We ran r2SCAN+rVV10 on an unsupported 6-cation-layer (001) slab cleaved from ferroelectric o-Hf0.5Zr0.5O2 (Pca21) (polar axis c, Hf and Zr in alternate planes, 1×2 cell, with 2 × (OH⁻ added on the positive face and H⁺ added on the negative face), doped with 1 Ta for Hf and 1 N for O per 53 Å² cell, dopants in the outermost cation layer at the polarization's negative face) (remark: not checked against measurements; sensitive to the arrangement of H; the k-mesh can miss a band edge) and found that its ionization energy at the positive polar face is 6.83 eV, its IP (P⁻ surface) is 6.91 eV, its electron affinity (EA) on the face with positive polarisation charge is 2.64 eV, its electron affinity E_vac − E_C on the side with negative bound polarization charge is 2.72 eV and its theoretical bandgap energy (counting any surface states) is 4.19 eV. We ran r2SCAN+rVV10 on a freestanding Hf0.5Zr0.5O2 membrane with (112) faces and 8 cation layers, derived from the tetragonal P42/nmc polymorph (3.6 × 3.6 × 5.2 Å cell setting, Hf/Zr ordered in alternate layers, 1 O removed per 37 Å² of each surface and 2 F added per atom removed) (remark: not checked against measurements; it may have no barrier to the lower form; only metastable; the k-mesh can miss a band edge) and found that its ionization energy (IE) on the side with the higher vacuum energy is 8.62 eV, its ionization energy of the surface with the lower vacuum level is 8.40 eV, its electron affinity referenced to the higher of the slab's two vacuum levels is 4.15 eV, its E_EA on the low-vacuum-level side of the slab is 3.93 eV and its theoretical bandgap energy (counting any surface states) is 4.47 eV. We ran one-shot HSE06 on r2SCAN+rVV10 orbitals and geometries on a free-standing (101) film of 6 cation layers cut from tetragonal (P42/nmc) Hf0.5Zr0.5O2 (indexed on a 3.6 × 3.6 × 5.2 Å cell, Hf and Zr in alternate planes, bare, doped with 1 Ca for Hf and 1 O vacancy per 45 Å² cell, dopants in the second cation layer) (remark: not checked against measurements; the doped film is only metastable; the k-mesh can miss a band edge) and found that its ionisation potential of the dopant-side surface is 6.95 eV, its ionization energy I of the face farther from the dopants is 7.89 eV, its electron affinity χ on the dopant side is 1.53 eV, its electron affinity E_ea of the film face away from the dopants is 2.46 eV and its theoretical bandgap energy (counting any surface states) is 5.43 eV. We ran one-shot HSE06 on r2SCAN+rVV10 orbitals and geometries on a (-201) slab in vacuum with 6 cation layers cleaved from bulk θ-Al2O3 (space group C2/m) (planes indexed in a 11.8 × 2.9 × 5.6 Å lattice, (2×1) surface mesh, loading of 2 H2O/41 Å² on each face) (remark: this method missed its lab check; sensitive to the arrangement of H; the k-mesh can miss a band edge) and found that its average bulk-referenced IP of the two surfaces is 8.88 eV. When a free-standing (112) film of 8 cation layers cut from tetragonal (P42/nmc) HfO2 (indexed on a 3.6 × 3.6 × 5.2 Å cell, with 1 NH3 taken up on each face per 36 Å² cell) is calculated with r2SCAN+rVV10 (remark: not checked against measurements; it may have no barrier to the lower form; sensitive to the arrangement of H; only metastable; the k-mesh can miss a band edge), the ionization energy (IE) on the side with the higher vacuum energy is 6.11 eV, the ionization energy of the surface with the lower vacuum level is 6.03 eV, the electron affinity referenced to the higher of the slab's two vacuum levels is 2.27 eV and the E_EA on the low-vacuum-level side of the slab is 2.19 eV. We ran r2SCAN+rVV10 on an unsupported 6-cation-layer (100) slab cleaved from ferroelectric o-ZrO2 (Pca21) (P ∥ c, bare 1×2 slab cell, 1 Y-for-Zr substitution(s) and 1 H interstitial(s) per 51 Å², dopants in the top cation layer) (remark: not checked against measurements; the doped film is only metastable; the k-mesh can miss a band edge) and found that its ionisation potential of the dopant-side surface is 6.46 eV, its ionization energy I of the face farther from the dopants is 7.58 eV, its electron affinity χ on the dopant side is 2.45 eV, its electron affinity E_ea of the film face away from the dopants is 3.57 eV and its theoretical bandgap energy (counting any surface states) is 4.01 eV. When C2/m β-Ga2O3 as a free-standing (001) film of 5 cation layers (hkl relative to a 12.2 Å × 3.0 Å × 5.8 Å cell, unpassivated) is calculated with r2SCAN+rVV10 (remark: not checked against measurements; the k-mesh can miss a band edge), the ionization energy (IE) on the side with the higher vacuum energy is 8.34 eV and the electron affinity referenced to the higher of the slab's two vacuum levels is 6.61 eV. We ran r2SCAN+rVV10 on a free-standing (110) film of 6 cation layers cut from rutile (P42/mnm) SnO2 (2×1 cell, bare, doped with 2 N for O and 1 O vacancy per 43 Å² cell, dopants in the middle layers) (remark: not checked against measurements; the k-mesh can miss a band edge) and found that its ionization energy (IE) on the side with the higher vacuum energy is 7.59 eV, its ionization energy of the surface with the lower vacuum level is 7.55 eV, its electron affinity referenced to the higher of the slab's two vacuum levels is 6.60 eV, its E_EA on the low-vacuum-level side of the slab is 6.57 eV and its theoretical bandgap energy (counting any surface states) is 0.98 eV. When an unsupported 6-cation-layer (100) slab cleaved from ferroelectric o-ZrO2 (Pca21) (c-axis polarization, clean 1×2 cell, 2 substitutional In on Zr and 1 O vacancy per 51 Å² cell, dopants at mid-thickness) is calculated with one-shot HSE06 on r2SCAN+rVV10 orbitals and geometries (remark: not checked against measurements; the doped film is only metastable; the k-mesh can miss a band edge), the ionization energy (IE) on the side with the higher vacuum energy is 8.34 eV, the ionization energy of the surface with the lower vacuum level is 8.10 eV, the electron affinity referenced to the higher of the slab's two vacuum levels is 3.63 eV, the E_EA on the low-vacuum-level side of the slab is 3.38 eV and the theoretical bandgap energy (counting any surface states) is 4.72 eV. When a free-standing fluorite (Fm-3m) CeO2(111) slab with 5 cation layers (uncapped, biaxial strain: -2%) is calculated with r2SCAN+rVV10 (remark: not checked against measurements; the k-mesh can miss a band edge), the ionisation energy I (mean of top and bottom faces) is 6.83 eV, the electron affinity referenced to the mean vacuum level of the two surfaces is 4.60 eV and the theoretical bandgap energy (counting any surface states) is 2.23 eV. When an unsupported 6-cation-layer (111) slab cleaved from ferroelectric o-Hf0.5Zr0.5O2 (Pca21) (polar axis c, Hf and Zr in alternate planes, with 1 × (OH⁻ added on the positive face and H⁺ added on the negative face), doped with 1 La for Hf and 1 interstitial H per 45 Å² cell, dopants in the outermost cation layer at the polarization's negative face) is calculated with r2SCAN+rVV10 (remark: not checked against measurements; sensitive to the arrangement of H; the k-mesh can miss a band edge), the ionization energy at the positive polar face is 6.58 eV, the IP (P⁻ surface) is 4.93 eV, the electron affinity (EA) on the face with positive polarisation charge is 2.62 eV, the electron affinity E_vac − E_C on the side with negative bound polarization charge is 0.98 eV and the theoretical bandgap energy (counting any surface states) is 3.96 eV. We ran one-shot HSE06 on r2SCAN+rVV10 orbitals and geometries on a freestanding HfO2 membrane with (111) faces and 6 cation layers, derived from the monoclinic P21/c polymorph (2 substitutional Y (Hf site, second cation layer) and 1 V_O per 49 Å² supercell, clean slab) (remark: not checked against measurements; the k-mesh can miss a band edge) and found that its ionisation potential of the dopant-side surface is 7.09 eV, its ionization energy I of the face farther from the dopants is 7.93 eV, its electron affinity χ on the dopant side is 2.18 eV, its electron affinity E_ea of the film face away from the dopants is 3.01 eV and its theoretical bandgap energy (counting any surface states) is 4.92 eV. When a free-standing (010) film of 6 cation layers cut from polar orthorhombic (Pca21) ZrO2 (polar axis c, 2×1 cell, bare, doped with 1 Si for Zr per 54 Å² cell, dopants in the middle layers) is calculated with r2SCAN+rVV10 (remark: not checked against measurements; the k-mesh can miss a band edge), the ionization energy (IE) on the side with the higher vacuum energy is 8.04 eV, the ionization energy of the surface with the lower vacuum level is 7.95 eV, the electron affinity referenced to the higher of the slab's two vacuum levels is 4.32 eV, the E_EA on the low-vacuum-level side of the slab is 4.23 eV and the theoretical bandgap energy (counting any surface states) is 3.72 eV. When a Pbcn ZrO2 (100) slab in vacuum (6 cation layers) (Miller indices referred to a 5.0 × 5.6 × 5.2 Å cell, NH substituted for O, 1 per 29 Å² surface cell on each side) is calculated with r2SCAN+rVV10 (remark: not checked against measurements; the Pbcn crystal isn't quite a minimum; it may have no barrier to the lower form; sensitive to the arrangement of H; only metastable; the k-mesh can miss a band edge), the ionisation energy I (mean of top and bottom faces) is 5.94 eV, the electron affinity referenced to the mean vacuum level of the two surfaces is 2.34 eV and the theoretical bandgap energy (counting any surface states) is 3.60 eV. We ran one-shot HSE06 on r2SCAN+rVV10 orbitals and geometries on a freestanding Hf0.5Zr0.5O2 membrane with (101) faces and 6 cation layers, derived from the tetragonal P42/nmc polymorph (orientation referred to a 3.6 × 3.6 × 5.2 Å cell, alternate Hf and Zr planes, clean slab, 1 Zn replacing Hf and 1 O vacancy per 45 Å² lateral cell, dopants at the surface cation layer) (remark: not checked against measurements; the doped film is only metastable; the k-mesh can miss a band edge) and found that its ionisation potential of the dopant-side surface is 7.39 eV, its ionization energy I of the face farther from the dopants is 7.47 eV, its electron affinity χ on the dopant side is 2.46 eV, its electron affinity E_ea of the film face away from the dopants is 2.54 eV and its theoretical bandgap energy (counting any surface states) is 4.93 eV. When C2/m β-Ga2O3 as a free-standing (100) film of 6 cation layers (indexed on a 12.2 × 3.0 × 5.8 Å cell, 2×1 cell, bare, doped with 1 Mg for Ga and 1 interstitial H per 35 Å² cell, dopants in the outermost cation layer) is calculated with one-shot HSE06 on r2SCAN+rVV10 orbitals and geometries (remark: not checked against measurements; the k-mesh can miss a band edge), the ionisation potential of the dopant-side surface is 7.03 eV, the ionization energy I of the face farther from the dopants is 8.12 eV, the electron affinity χ on the dopant side is 2.97 eV, the electron affinity E_ea of the film face away from the dopants is 4.07 eV and the theoretical bandgap energy (counting any surface states) is 4.05 eV. When a free-standing (001) film of 6 cation layers cut from monoclinic (P21/c) Hf0.5Zr0.5O2 (Hf and Zr in alternate planes, 2×1 cell, bare, doped with 1 Ba for Hf and 1 O vacancy per 53 Å² cell, dopants in the middle layers) is calculated with one-shot HSE06 on r2SCAN+rVV10 orbitals and geometries (remark: not checked against measurements; the k-mesh can miss a band edge), the ionization energy of the face with the higher pre-doping vacuum level is 8.00 eV, the ionisation energy at the face with the lower vacuum level before doping is 8.12 eV, the electron affinity of the surface that had the higher vacuum level before doping is 3.26 eV, the electron affinity at the face with the lower pre-doping vacuum level is 3.38 eV and the theoretical bandgap energy (counting any surface states) is 4.74 eV. When a free-standing (111) film of 6 cation layers cut from polar orthorhombic (Pca21) ZrO2 (polar axis c, 1×2 cell, with 2 × (OH⁻ added on the positive face and H⁺ added on the negative face), doped with 2 La for Zr and 1 O vacancy per 92 Å² cell, dopants in the middle layers) is calculated with r2SCAN+rVV10 (remark: not checked against measurements; sensitive to the arrangement of H; the k-mesh can miss a band edge), the ionization energy at the positive polar face is 5.77 eV, the IP (P⁻ surface) is 6.31 eV, the electron affinity (EA) on the face with positive polarisation charge is 2.09 eV, the electron affinity E_vac − E_C on the side with negative bound polarization charge is 2.62 eV and the theoretical bandgap energy (counting any surface states) is 3.69 eV. We ran one-shot HSE06 on r2SCAN+rVV10 orbitals and geometries on a freestanding anatase (I41/amd) TiO2 (101) slab with 6 cation layers (p(2×1), clean surfaces, 1 La on Ti sites plus 1 H interstitial per 39 Å², dopants in the central layers) (remark: not checked against measurements; the k-mesh can miss a band edge) and found that its ionization energy (IE) on the side with the higher vacuum energy is 8.33 eV and its ionization energy of the surface with the lower vacuum level is 8.21 eV. When a freestanding Hf0.5Zr0.5O2 membrane with (001) faces and 6 cation layers, derived from the monoclinic P21/c polymorph (Hf and Zr in alternate planes, 2×1 cell, bare, doped with 1 Ge for Hf per 53 Å² cell, dopants in the outermost cation layer at the face with the lower vacuum level before doping) is calculated with one-shot HSE06 on r2SCAN+rVV10 orbitals and geometries (remark: not checked against measurements; includes a lasting rearrangement of the host; the k-mesh can miss a band edge), the ionization energy of the face with the higher pre-doping vacuum level is 8.28 eV, the ionisation energy at the face with the lower vacuum level before doping is 8.48 eV, the electron affinity of the surface that had the higher vacuum level before doping is 3.29 eV, the electron affinity at the face with the lower pre-doping vacuum level is 3.49 eV and the theoretical bandgap energy (counting any surface states) is 4.99 eV. When a freestanding Hf0.5Zr0.5O2 membrane with (-111) faces and 6 cation layers, derived from the monoclinic P21/c polymorph (Hf and Zr in alternate planes, with 2 H2O taken up on each face, doped with 1 Ti for Hf per 44 Å² cell, dopants in the second cation layer at the face with the higher vacuum level before doping) is calculated with r2SCAN+rVV10 (remark: not checked against measurements; sensitive to the arrangement of H; the k-mesh can miss a band edge), the ionization energy of the face with the higher pre-doping vacuum level is 6.68 eV, the ionisation energy at the face with the lower vacuum level before doping is 6.47 eV, the electron affinity of the surface that had the higher vacuum level before doping is 3.30 eV, the electron affinity at the face with the lower pre-doping vacuum level is 3.08 eV and the theoretical bandgap energy (counting any surface states) is 3.38 eV. When a freestanding ZrO2 membrane with (-111) faces and 6 cation layers, derived from the monoclinic P21/c polymorph (with 2 H2O taken up on each face, doped with 1 Ti for Zr per 44 Å² cell, dopants in the outermost cation layer) is calculated with one-shot HSE06 on r2SCAN+rVV10 orbitals and geometries (remark: not checked against measurements; sensitive to the arrangement of H; the k-mesh can miss a band edge), the ionisation potential of the dopant-side surface is 7.10 eV, the ionization energy I of the face farther from the dopants is 7.35 eV, the electron affinity χ on the dopant side is 1.79 eV, the electron affinity E_ea of the film face away from the dopants is 2.04 eV and the theoretical bandgap energy (counting any surface states) is 5.31 eV. When a free-standing (001) film of 6 cation layers cut from monoclinic (P21/c) HfO2 (2×1 cell, bare, doped with 1 Al for Hf and 1 F for O per 53 Å² cell, dopants in the second cation layer) is calculated with r2SCAN+rVV10 (remark: not checked against measurements; the k-mesh can miss a band edge), the ionisation potential of the dopant-side surface is 7.43 eV, the ionization energy I of the face farther from the dopants is 7.40 eV, the electron affinity χ on the dopant side is 3.24 eV, the electron affinity E_ea of the film face away from the dopants is 3.22 eV and the theoretical bandgap energy (counting any surface states) is 4.19 eV. We ran r2SCAN+rVV10 on a free-standing (001) film of 6 cation layers cut from antipolar orthorhombic (Pbca) HfO2 (indexed on a 10.0 × 5.2 × 5.0 Å cell, bare, doped with 2 La for Hf and 1 O vacancy per 52 Å² cell, dopants in the middle layers) (remark: not checked against measurements; the k-mesh can miss a band edge) and found that its ionization energy (IE) on the side with the higher vacuum energy is 7.08 eV, its ionization energy of the surface with the lower vacuum level is 6.99 eV, its electron affinity referenced to the higher of the slab's two vacuum levels is 3.47 eV, its E_EA on the low-vacuum-level side of the slab is 3.38 eV and its theoretical bandgap energy (counting any surface states) is 3.61 eV. When an unsupported 6-cation-layer (111) slab cleaved from ferroelectric o-Hf0.5Zr0.5O2 (Pca21) (polar axis c, Hf and Zr in alternate planes, with 1 × (OH⁻ added on the positive face and H⁺ added on the negative face), doped with 1 Si for Hf per 45 Å² cell, dopants in the outermost cation layer at the polarization's positive face) is calculated with r2SCAN+rVV10 (remark: not checked against measurements; sensitive to the arrangement of H; the k-mesh can miss a band edge), the ionization energy at the positive polar face is 6.64 eV, the IP (P⁻ surface) is 6.29 eV, the electron affinity (EA) on the face with positive polarisation charge is 2.28 eV, the electron affinity E_vac − E_C on the side with negative bound polarization charge is 1.92 eV and the theoretical bandgap energy (counting any surface states) is 4.36 eV.